DFT results

[r2SCAN] Sc2InGaO6 [R3], 67% unlike-species pairs, R3 ordering: formation energy per atom = -2.82 eV/atom